Compound  Space group  Case  experiment  Functional  Remark  Result
Rb₂CrO₄  Pnma, no. 62  -  density = 3.518 g/cm³ (orthorhombic)  DFT-r2SCAN  -  ρ 3.68 g/cc; energy relative to competing phases -193 meV per atom; E_coh 4.48 eV per atom
ScFe₂BC  Cmcm, no. 63  -  -  DFT-r2SCAN  -  ρ 5.55 g/cc; energy relative to competing phases 75 meV per atom; E_coh 5.78 eV per atom; DOS(E_F) 0.34 per eV per atom
SrTh₃N₄  P6₃/mmc, no. 194  spin-restricted  -  DFT-r2SCAN  -  ΔH_f -1.6 eV per atom
Cd₂SnGeP₄  I-4, no. 82  -  -  DFT-r2SCAN  -  ΔH_f -0.2 eV per atom
Ga₂Si₂O₇  P2₁/c, no. 14  -  -  r²SCAN+rVV10  -  interband spacing to the next-higher band at the electron band edge 2.12 eV; smallest energy separation to the next band among states near the valence band maximum 0.00 eV; hole effective mass in the lightest direction 4.49 m0; hole effective mass in the heaviest direction 11.11 m0; abs(E_v↑ − E_v↓) 0.00 eV; energy separation between the highest and second-highest valence bands at the VBM k-point 0.02 eV
Ba₃SnO₄  Pmn2₁, no. 31  -  -  DFT-r2SCAN  -  net spin moment 0.0 μ_B/atom
BiSnO₂Cl  Cmcm, no. 63  -  -  DFT-HSE06  -  calculated energy band gap 1.9 eV
(H₃O)₄HfWF₁₂  C2/m, no. 12  -  -  DFT-HSE06  -  calculated energy band gap 2.3 eV
YZr₂Ru₃  P4/mmm, no. 123  -  -  DFT-r2SCAN  -  net spin moment 0.0 μ_B/atom
Ca₇Sn₃O₂  Cmmm, no. 65  (0 1 0) face  -  DFT-r2SCAN  on (010), N next to Ca, H to Ca and Sn  dissociation barrier of adsorbed NH₃ (r2SCAN) 1.38 eV; energy barrier for dissociating gaseous NH₃ on the surface (r²SCAN) 0.56 eV; r2SCAN saddle-point energy for NH₃ dissociation 0.564 eV
Hf₂₄ZrGe₇O₆₄  P-42m, no. 111  -  -  DFT-HSE06  -  calculated band gap with SOC 6.32 eV
Sc18Mo2TeO36  P-3  -  -  r²SCANh  -  volume 11 Å³ per atom
Ac₅C₂Br₉  P-1, no. 2  -  -  DFT-r2SCAN  -  net spin moment 0.0 μ_B/atom
Mn₄Co₅Ga  P4/mmm, no. 123  (0 0 1) face  -  RPBE  -  RPBE adsorption energy of H -0.36 eV; adsorption energy of OH calculated with the RPBE functional -0.05 eV; RPBE-calculated ΔE_ads(H) − ΔE_ads(OH) -0.31 eV
TiW₂O₈  C2/m, no. 12  -  -  r²SCAN, of the electrons alone, at long wavelengths  relaxed again to a c axis 6% longer than its try's  double refraction 0.218; n 2.145
Pb7HgTi8O24  P4mm  -  -  B3LYP  -  volume 14 Å³ per atom